According to PET-OMat-S+D3(BJ) (machine-learned potential), the (112̄0) ordered Ba₀.₅Sr₀.₅O surface in R3̄m, rhombohedral (9.6 Å film) has a surface energy of 1.19 J/m2. At the DFT-PBEsol level, the (110) HfWFe₂ surface in P4/mmm, tetragonal (8.5 Å film) (remark: doubtful) shows a surface energy of 2.37 J/m2. According to DFT-PBEsol, the (101̄0) hexagonal close-packed Tc surface (4.7 Å film) has a surface energy of 2.93 J/m2. According to PET-OMat-S (machine-learned potential), the (11-20) surface of SnSi3C2Ge2 in P3m1 (5.5 Å film) has a surface energy of 0.84 J/m2. According to r2SCAN+D3(BJ), the (001) BaSeS₃ surface in P2₁/m, monoclinic (20.4 Å film) (remark: doubtful: it includes the strain energy of another functional's geometry) has a surface energy of 0.30 J/m2. In experiments on ZrO2 (monoclinic, P21/c), the mean surface energy is 2.9 J/m² (surface enthalpy, hydrated surface, averaged over facets, calorimetry on nanoparticles). At the rev-vdW-DF2 level, the (100) surface of ZrO2 in Pca21 (13.1 Å film) (remark: doubtful: it includes the strain energy of another functional's geometry) shows a surface energy of 1.57 J/m2. According to MACE-MPA-0 (machine-learned potential), the (110) Co₂FeSi surface in Fm3̄m, cubic (4.0 Å film) has a surface energy of 1.96 J/m2. When Cu (Fm-3m) is measured, the mean surface energy is 1.65 J/m² (solid-vapor). At the DFT-PBEsol level, the (0001) hcp Cu surface in P6₃/mmc, hexagonal (4.1 Å film) shows a surface energy of 1.57 J/m2. At the MACE-MPA-0 (machine-learned potential) level, the (001) surface of CsSbO2 in C2/c (9.4 Å film) shows a surface energy of 0.25 J/m2. At the PET-OMat-S (machine-learned potential) level, the (112̄0) WN₂ surface in P6₃/mmc, hexagonal (8.7 Å film) shows a surface energy of 3.22 J/m2. At the SevenNet-0 (machine-learned potential) level, the (110) MgGeP₂ surface in I4̄2d, tetragonal (4.1 Å film) shows a surface energy of 0.54 J/m2. At the DFT-PBEsol level, the (112̄0) w-BN surface (3.8 Å film) shows a surface energy of 2.85 J/m2. At the PET-MAD-S 1.6 (machine-learned potential) level, the (11-20) surface of CaCuP in P63/mmc (6.0 Å film) shows a surface energy of 1.32 J/m2. According to DFT-PBE, the (010) TaIrSi surface in Pnma, orthorhombic (3.8 Å film) has a surface energy of 2.48 J/m2. According to DFT-PBEsol, the (010) surface of MoP2 in Cmc21 (16.7 Å film) has a surface energy of 1.57 J/m2. At the DFT-PBE level, the (100) TiVO₄ surface in Cmmm, orthorhombic (9.8 Å film) shows a surface energy of 0.55 J/m2. According to DFT-r2SCAN, the (100) ordered Zr₀.₅Ti₀.₅GeSi surface in C2, monoclinic (4.4 Å film) has a surface energy of 1.26 J/m2. According to DFT-PBEsol, the (100) Sr₄As₂O surface in I4/mmm, tetragonal (7.2 Å film) has a surface energy of 0.85 J/m2. According to DFT-PBEsol, the (010) LaCN₂Cl surface in P2₁/m, monoclinic (8.0 Å film) has a surface energy of 0.67 J/m2. At the DFT (LDA) level, the (110) zinc-blende GaN surface (6.3 Å film) shows a surface energy of 2.15 J/m2. At the DFT-PBEsol level, the (110) PtInGa surface in F4̄3m, cubic (6.5 Å film) shows a surface energy of 1.03 J/m2. At the PBE+D3(BJ) level, the (100) monoclinic InGaO₃ surface in C2/m, monoclinic (12.7 Å film) (remark: doubtful: it includes the strain energy of another functional's geometry) shows a surface energy of 0.72 J/m2. At the optB88-vdW level, the (010) ordered Ta₀.₅Nb₀.₅As₀.₅P₀.₅ surface in Imm2, orthorhombic (8.5 Å film) (remark: doubtful: it includes the strain energy of another functional's geometry) shows a surface energy of 2.69 J/m2. At the DFT-r2SCAN level, the (100) SrPd₂As₂ surface in I4/mmm, tetragonal (6.5 Å film) (remark: doubtful: it includes the strain energy of another functional's geometry) shows a surface energy of 0.87 J/m2.